Computed values

TiVPd4 (space group Pmmm) | r²SCAN | cell volume per atom 15 A^3/atom
SrCaSn (space group P4/nmm), 119Sn nuclear gamma resonance (NGR) spectrum | r²SCAN | δIS (Sn, rel. to CaSnO3 or SnO2) 1.81 mm/s | quadrupolar splitting for Sn -0.21 mm/s | Vzz at the Sn nucleus 2.57 ×10²¹ V/m² | EFG asymmetry parameter η at the Sn site 0.00